DFT results

| formula | space group | theory | offset of the lowest direct gap above the band gap computed with DD-r²SCANH [eV] |
|---|---|---|---|
| 9R-barium metagermanate | - | DD-r²SCANH with spin-orbit coupling | 0.18 |
| tetragonal lithium mercury oxide (Li<sub>2</sub>HgO<sub>2</sub>) | I4/mmm | DD-r²SCANH with spin-orbit coupling | 0.56 |
| rhombohedral Cs<sub>4</sub>GeI<sub>3</sub>Br<sub>3</sub> | R3c | DD-r²SCANH with spin-orbit coupling | 0.00 |
| karrooite (magnesium dititanate) | - | DD-r²SCANH | 0.05 |